Calculations on Cs3H2F (P-3m1) with r2SCAN yield a median of the optical transition energies of 10.11 eV and an energy relative to the Cmcm phase of -2.25 meV atom⁻¹. With r2SCAN+D4, we obtain for C6H4BrNO (P2_1) (external pressure of 2 GPa) a conduction-band effective mass of 4.86 m₀. Calculations on Co3Ni2AgIn2 (R3m) with PBEsol yield a density of electronic states g(E) within roughly 0.2 eV on either side of the Fermi level of 1.301 states/eV per atom, a spin polarisation in the vicinity of the Fermi level of -65.94 % and a maximum local spin moment of 1.343 μ_B. Calculations on Cd5ZnS2Te4 (Cm) with r2SCAN yield a cell parameter a of 22.81 angstrom, a b of 4.429 angstrom, a cell length c of 7.696 angstrom, a density of 5.447 g/cm3, an average nearest-neighbor distance ⟨dNN⟩ of 2.612 angstrom and a ∠(a, c) of the conventional cell of 109.5 degrees. Calculations on Cd6S5Se (R3m) (at 2 GPa) with BLYP+D3(BJ) yield a hole effective mass mh* harmonically averaged over directions of 0.385 m₀. With r2SCAN+rVV10, we obtain for C10H10O2S2 (C2/c) ((010) plane strained biaxially by +0.75%) a strain energy per atom of 0.126 meV atom⁻¹ and a mean biaxial stress (tension positive) of 0.238 GPa. Calculations on NiPdIn2 (Pmmm) (Pmmm-type ordering) with r2SCAN yield a mean atomic volume of 16.3 A^3/atom. With HSE06+D3, we obtain for RuO4 (C2/c) (at 2 GPa) a calculated direct band gap of 3.778 eV. Calculations on tin dioxide (I4/m) (shear strain of +3.38% between the [100] and [001] directions) with GW (G₀W₀@r2SCAN) yield a calculated band-gap energy of 3.84 eV. As measured, SnO2 (phase not stated) has a band gap of 3.5 eV (approximate value, undoped n-type). Calculations on InGa3N3Sb (Cm) (at the lattice parameters of InAl3N3Sb) with r2SCAN yield a density of electronic states g(E) within roughly 0.2 eV on either side of the Fermi level of 0.353 states/eV per atom. Calculations on GeSc2S2Te2 (Imm2) (+1.5% axial strain in the [010] direction) with r2SCAN yield a first-shell Sc bond distance (max.) of 2.967 angstrom and a mean lateral strain ε_lat of -0.145 %. Calculations on Zn3PrBi2 (P-3m1) with r2SCAN yield a magnetization M of 0.43 Bohr magnetons per atom. With PBEsol, we obtain for Sc2CoGa2 (Amm2) a density of electronic states g(E) within roughly 0.2 eV on either side of the Fermi level of 0.690 states/eV per atom. With HSE06+D3(BJ), we obtain for hexachlorobenzene (C6Cl6) a calculated direct band gap of 4.347 eV and a hole effective mass mh* harmonically averaged over directions of 1.502 m₀. With LDA, we obtain for CdMoIr2 (P4/mmm) a density of electronic states g(E) within roughly 0.2 eV on either side of the Fermi level of 0.561 states/eV per atom and an average Fermi velocity of 5.985 10⁵ m/s. With PET-OMat-S+D3(BJ) (machine-learned potential), we obtain for Ag2HfWO6 (Fm-3m) a mean atomic volume of 12.8 A^3/atom. Calculations on α-N (Pa-3) (+2.25% shear strain between [001] and [110]) with rev-vdW-DF2 (remark: doubtful) yield a hole effective mass mh* harmonically averaged over directions of 7.306 m₀. With PBEsol, we obtain for Ta3MoN2 (P-3m1) (P-3m1 configuration, 12% heteroatomic pairs) a mean atomic volume of 12.9 A^3/atom. Calculations on Cs2RbRhO6 (Fm-3m) (+2% biaxial strain in the (001) plane) with r2SCAN (remark: doubtful: the average over energy may be far from the value at the Fermi level itself, and can even change the other way) yield a density of electronic states g(E) within roughly 0.2 eV on either side of the Fermi level of 1.332 states/eV per atom. Calculations on Ba2CuO3 (Immm) ((001) plane strained biaxially by +2.4%) with r2SCAN yield a mean atomic volume of 17.5 A^3/atom. Calculations on ordered Hf0.25Zr0.75S1.5Se0.5 (R-3m) (at the lattice parameters of TiZr3S6Se2) with HSE06 yield a calculated direct band gap of 0.696 eV. With HSE06, we obtain for Tl2ZnF4 (I4/mmm) ((001) plane strained biaxially by +2%) a mean atomic volume of 17.8 A^3/atom. With optB88-vdW, we obtain for TaRh (P4/nmm) a calculated band-gap energy of 0.00 eV. In the lab, TaRh (phase not stated) shows a band gap of 0 eV (a metal, no gap). With AM05, we obtain for CuCPS (R3m) a mean atomic volume of 19.3 A^3/atom.